First-principles data

interstitial B at the Al3Sc(111)/O-terminated α-quartz SiO2(0001) interface, one solute atom per 0.87 nm², matched at 3:4 surface cells, rotated by 30°, SiO2 strained by 1.7% and 1.7%; DFT (r2SCAN) (remark: this method missed its lab check; an idealized interface, with no sites tried inside the SiO2; the partner has distorted; a lower structure may exist; the conductor would break within itself first; the fracture surfaces are metastable; the bare oxygen-rich face may have a lower form); Rice-Wang strengthening energy per solute atom (positive = strengthening, negative = embrittling), solute remaining on the Al3Sc surface 0.67 eV; ΔW_sep (solute on the Al3Sc fracture surface) 0.12 J/m²
W on the Cu site at the (101)[010] symmetric tilt grain boundary in θ-CuAl2, one solute atom per 0.92 nm²; DFT (r2SCAN) (remark: not checked against measurements; a lower structure of the clean boundary exists); free-surface minus interface segregation energy per solute atom (Rice-Wang, negative = embrittling), with the solute at its as-cleaved surface site 0.50 eV; ΔW_sep per unit area, no solute redistribution after cleavage 0.09 J/m²; surface segregation energy from a substitutional site in bulk CuAl2, solute left at its as-cleaved site (negative if bound) 0.37 eV